r²SCAN gives a neutral Al-on-Zn antisite defect (AlZn) (site 2 of 4) in AlZn₈Mg₃ (space group Cm) (36-atom supercell) a mean outward shift of the defect site's first shell of neighbours of 0.016 Å and a largest shift of a host atom of 0.018 Å. HSE06 predicts that Pb₆SSe₂Te₃ (space group P1) has a calculated widest gap near the Fermi level of 0.829 eV and a calculated gap between filled and empty levels of 0.829 eV. r²SCAN predicts that a substitutional La impurity at the Ba site (LaBa) in antiperovskite SnBa₃O (doped with 4.17% lanthanum) has a lattice constant a of 5.451 Å, a mean distance from the doped site to its 2 nearest neighbours of 2.407 Å and a change in volume per atom of -0.903 %. SevenNet-l3i5 (machine-learned potential) predicts that Rh₄Mn₄Zr₃HfGe₄ (space group P4̄3m) has a formation energy of -0.5 eV/atom. PBEsol+SOC gives VHf (space group Pm3̄m) a net magnetic moment of 1.2 μB/atom. r²SCAN gives a neutral vacancy on the Mg sublattice (VMg) in Zn₃MgSSe₃ (space group Cm) (relative to the pure elements, supercell of 32 atoms) a formation energy of 5.4 eV. PBEsol predicts that Hf₂N₂O (100) (space group C2/m) (4.4 Å thick) has a surface energy of 2.0 J/m2. EAM (force field) gives Cu₅Pt₄ (space group I4/mmm) a volume of 13 Å³/atom.